| compound | space group | system | method | remark | result |
|---|---|---|---|---|---|
| Ru (0001), bare | - | reaction Ru(C6H6)(chd) → Ru(chd)* + C6H6* (Ru(C6H6)(chd) = (benzene)(1,3-cyclohexadiene)ruthenium) at a full inhibitor layer of acetic acid (bound by AcOH → C2H3O2* + ½ H2; 7.6 per nm²), less one molecule per cell,, 1.57 nm² supercell | r2SCAN+rVV10 | not checked against measurements; a structure isn't fully relaxed; a surface atom is drawn up, over an unknown barrier; from a constrained structure, not a true saddle; its electronic state is in doubt | apparent activation energy relative to the separated reactants 6.50 eV; energy barrier with respect to the adsorbed state 7.04 eV; transition-state destabilization by the inhibitor (positive if raised), inhibited minus uninhibited surface at their respective best sites 9.60 eV |
| an adlayer of Cp on W(110) | - | 1.78 nm² cell | rev-vdW-DF2 | not checked against measurements | adlayer formation energy per adsorbate at 3.9/nm², with gaseous CH$_{4}$ and H$_{2}$ as reference states 4.06 eV |
| tetragonal (P42/nmc) HfO2 with N on 6.25% of the anion sites and compensating vacancies on 3.12% of the O sites | - | stress-free, Hf32O58N4 cell | HSE06 | not checked against measurements; the tetragonal cell is distorted, and is tetragonal only on average | ε$_{∞}$ (mean) 4.58 |
| W2CoB2 | Immm | - | PBEsol | not checked against measurements | Sharvin conductance per unit area through the (111) plane 0.720 ×10¹⁵ S/m²; direction-averaged specific Sharvin conductance 0.700 ×10¹⁵ S/m² |